formula & space group & system & functional & remark & volume [Å³/atom] \\
\hline
RuCo$_{2}$Cu & C2/m, #12 & under uniaxial strain of +2.4% in the [010] direction & SevenNet-0 (machine-learned potential) & not the ground state & 12.1 \\
BeZnSeTe & P3m1 & -0.75% biaxial strain in the (0001) plane & PBE+D3(BJ) & - & 21.9 \\